According to HSE06@PBE, tetragonal bismuth chloride oxide (ε_[110] = +1.5%, uniaxial) has a theoretical band-gap energy of 3.60 eV. As measured, unstrained BiOCl (matlockite, P4/nmm) has a band gap of 3.3 eV (indirect, approximate).
At the PBEsol level, cesium in Im-3m (ε_[001] = -1.6%, uniaxial) shows a theoretical band-gap energy of 0.00 eV. Experiment gives unstrained Cs (bcc, Im-3m) a band gap of 0 eV (a metal, no gap).